- layered hexagonal (held flat) GaN with Sr on 8.33% of the cation sites and Ti on 8.33% of the cation sites, stress-free, one quasi-random Ga40Sr4Ti4N48 cell: r²SCAN+rVV10 (remark: not checked against measurements) a-axis lattice constant 3.399 angstrom, c-axis lattice parameter 4.681 angstrom
- clean Ir(111), Cl atom (bonded to Si, and to Ir of the surface; Cl-Si 2.43 Å, Cl-surface Ir 2.42 Å; one of 2 alike) of intact adsorbed SiHCl3, 0.98 nm⁻² coverage: r²SCAN+rVV10 (remark: partly dissociated, with a bond stretched by over 18%; at best metastable, as a reacted form is lower) height along the surface normal, measured from the adsorbate-free slab's topmost heavy atom 2.4 angstrom
- gas-phase dissociation InCl(NEtMe) → InCl + NEtMe: B2GP-PLYP-D3(BJ)//ωB97X-D3(BJ) (remark: not checked against measurements) BDE at 0 K 0.53 eV
- cleavage of one O atom from adsorbed CH3O to form CH3* and O* on the Sc/Si termination of ScSi(010) (axes chosen so that c < a < b): RPBE//rev-vdW-DF2 activation barrier relative to the adsorbed reactant 1.65 eV
- WSi2 (tungsten disilicide) (No. 139), (1 1 0) slab, axes: 3.2 × 3.2 × 7.9 Å: optB88-vdW//rev-vdW-DF2 (remark: not checked against measurements) workfunction 4.54 eV; vs experiment: WSi2 (I4/mmm): work function 4.7 eV (300 K)
- loss of H⁻ from SnH(NH2) on gas-phase electron attachment to leave neutral Sn(NH2): PBE0-D3(BJ)//ωB97X-D3(BJ) (remark: not checked against measurements) thermodynamic threshold energy at 0 K 2.02 eV
- C54-titanium disilicide, Be_Ti center: GGA-PBEsol (remark: it may have changed its form; not checked against measurements) formation energy shift under +2% in-plane biaxial strain on (001) 53 meV
- F-covered NiAl(110) at a coverage of 8.7 F atoms/nm², starting from the clean surface, 0.92 nm² surface cell: r²SCAN+rVV10 (remark: a rebuilt layer, which a real surface needn't reach; from a provisional projection) average Al-Ni back-bond ICOHP before surface modification (bonds that stay intact, surface Al that receives 1 added F) -1.32 eV, mean ICOHP per intact Al–Ni back bond in the modified surface, surface Al carrying 1 added F -1.80 eV
- clean (100)-oriented TiN surface, (2,4-dimethylpentadienyl)(ethylcyclopentadienyl)ruthenium adsorbed on a full inhibitor layer of ethanol (bound by EtOH → C2H5O* + ½ H2; 6.7 per nm²), A = 1.78 nm², P = 10 Pa: transition-state theory on r²SCAN+rVV10 (remark: not checked against measurements; with estimated vibrations) log10 of the equilibrium fractional coverage by the intact molecule at 250 °C, ignoring reactions -10.6
- β-Si3N4(0001) terminated by 6.0 NH2 and 6.0 NH per nm², after substitution of 4.0 NH2 per nm² by F, removal of one surface atom as SiF4(g), 1.50 nm² surface cell: HSE06//r²SCAN+rVV10 (remark: not checked against measurements; an upper bound) E_removal (easiest site found, any ligands from the surface) 12.27 eV
- Ru(0001), with a full layer of H in fcc hollows, surface Ru atom (bonded to 2 H and 9 Ru, and to C of the adsorbate; 0.1 Å above the adsorbate-free surface's top heavy atom) beside intact adsorbed 3-hexyne, coverage 0.99 per nm²: r²SCAN ΔSCF on r²SCAN+rVV10 geometries (remark: its lab check passed, but had no case like this; at best metastable, as a reacted form is lower; a bond of the surface opens) Ru 3d5/2 core-level binding energy relative to EF (calibrated against one experimental peak) 279.94 eV, XPS chemical shift of Ru 3d5/2 from the substrate component -0.05 eV, Ru 3d5/2 core-level shift excluding final-state screening, relative to the same line of the substrate -0.09 eV, relaxation contribution to the Ru 3d5/2 chemical shift with respect to the substrate peak 0.04 eV
- amorphous indium-gallium oxide (1:5 In:Ga), O atom (bonded to 1 In and 2 Ga; to 3 Ga without the defect; 4.00 Å from the defect) at interstitial H (charge -1; as a hydroxyl; nearest metals Ga at 2.5 Å, Ga at 2.5 Å, Ga at 2.7 Å, Ga at 3.0 Å and Ga at 3.1 Å): HSE06 on r²SCAN geometries (remark: such values missed their lab check; a learned potential made the glass; metals trap two of the electrons, and in HSE06 such forms are almost never as stable as charge +1; includes a lasting rearrangement of the glass) ¹⁷O QCC (C_Q) -4.34 MHz
- BMe3 adsorbed on bare W(110), coverage 0.88 per nm², intact: r²SCAN+rVV10 total Bader charge summed over the adsorbate atoms, net of nuclear charge -0.73 e, ΔWF on adsorption -0.81 eV
- W2C (ditungsten carbide) (No. 162), Ti diffusion by exchange with a vacancy, substituting for W, as a complex with a vacant W site: r²SCAN (remark: this method missed its lab check) activation energy of diffusion at a fixed vacancy concentration 3.02 eV
- amorphous InGaZnO4, O atom (bonded to 2 In and 2 Ga; 3.84 Å from the defect) at interstitial H (charge +1; as a hydroxyl; nearest metals Ga at 2.3 Å, Zn at 2.6 Å, In at 2.8 Å, In at 2.9 Å and In at 3.0 Å): r²SCAN (remark: such values missed their lab check; a learned potential made the glass; includes a lasting rearrangement of the glass) ¹⁷O QCC (C_Q) -3.20 MHz, asymmetry parameter of the nuclear quadrupole interaction 0.70
- isolated neutral He–Sr diatomic system, lowest electronic state found, unrestricted calculation: scalar-relativistic r²SCAN Nα − Nβ at R = 0.3 Å 2, Nα − Nβ at R = 0.35 Å 2, Nα − Nβ at R = 0.4 Å 2, Nα − Nβ at R = 0.45 Å 2, Nα − Nβ at R = 0.5 Å 2, Nα − Nβ at R = 0.6 Å 0.00
- gas-phase reaction GeH2(py) → GeH2 + pyridine, py: pyridine: a collision-limit estimate on ωB97M-V//PBE0-D3(BJ) (remark: not checked against measurements) maximum possible log10 k∞ at 200 °C, k∞ in s⁻¹ 5.8, maximum possible log10 k∞ at 300 °C, k∞ in s⁻¹ 7.7, maximum possible log10 k∞ at 400 °C, k∞ in s⁻¹ 9.1
- Hg3Tl (No. 221), cell and coordinates from the r²SCAN meta-GGA: PBEsol + Boltzmann transport with a constant relaxation time (remark: the same calculation in r2SCAN missed its lab check on Hall coefficients for a constant mean free path) low-field Hall coefficient R0 at T = 295 K -4.41 ×10⁻¹⁰ m³/C
- gas-phase dissociative ionization e⁻ + AlH3(OMe2) → AlH2(OMe2) + H⁺ + 2 e⁻: B2GP-PLYP-D3(BJ)//ωB97X-D3(BJ) (remark: not checked against measurements) thermodynamic threshold energy at 0 K 17.24 eV
- gaseous TeOBr, name: bromooxotellurium: ωB97M-V//ωB97X-D3(BJ) (remark: not checked against measurements) vertical ionization energy 9.16 eV, adiabatic ionisation potential (AIP) 9.07 eV, VEA 2.07 eV
- otherwise H-terminated 4H-SiC(11-20), reaction CH3* + H* → CH4(g) (recombinative desorption) at two bonded surface atoms (Si-CH3 and C-H), 1.07 nm² surface cell: rev-vdW-DF2//r²SCAN+rVV10 (remark: r2SCAN+rVV10 missed its lab check on barriers) Ea 3.35 eV, barrier for the back reaction of the adsorbed products 0.95 eV
- amorphous HfO2 on amorphous Al2O3, Hf atom (bonded to 7 O at 2.05 to 2.37 Å; 2.9 Å from the defect's centre; 3.1 Å into the amorphous HfO2 from the interface) at an O vacancy (charge +1; spin moment 1 μB; 1.7 Å into the amorphous HfO2 from the interface) in a stack: HSE06 ΔSCF (remark: atoms' shifts narrowly missed their lab check; one small model of the interface; the mean of any spin-split line; includes a wider rearrangement of the stack; the carrier is trapped on other atoms nearby; includes a move of the unpaired electrons, which photoemission may not show; the frozen core made Hf's shifts 21% too large in test molecules) Hf 4f CLS vs. the same atom with the defect absent -0.13 eV
- the gas-phase dissociative electron attachment e⁻ + RuCl(CO)3 → Ru(CO)3 + Cl⁻: PBE0-D3(BJ)//ωB97X-D3(BJ) (remark: not checked against measurements) thermodynamic threshold energy at 0 K -0.01 eV
- the product complex of the gas-phase ligand exchange SiF4 + Al(CH3)2Cl → SiClF3 + Al(CH3)2F, singlet: ωB97X-D3(BJ) entropy minus the summed entropies of the isolated reactants, all at 1 bar and 298 K -140.5 J/(mol K), length of the additional F-Al bond between the two reactants 2.16 angstrom, order of the additional fluorine-aluminum bond between the two reacting species from Mayer analysis 0.21, sum of Hirshfeld atomic charges Σq over the fragment from reactant 1 -0.13 e